First-principles data

Crystal  Case  Functional  Remark  Free-surface segregation energy in RuAl, antisite on the RuAl fracture surface, referenced to a bulk substitutional site (negative if bound) [eV]
Al substituting for Ru at the coincidence interface of RuAl(110) with O-terminated α-quartz SiO2(0001)  one antisite atom per 1.26 nm², matched at 10:6 surface cells, rotated by 0°, SiO2 strained by 1.1% and -1%  r²SCAN  not checked against measurements; an idealized interface, with no sites tried inside the SiO2; the partner has distorted; the host has moments that may be an artifact; the interface was relaxed in a higher electronic state; the conductor would break within itself first; the fracture surfaces are metastable; the bare oxygen-rich face may have a lower form  -1.95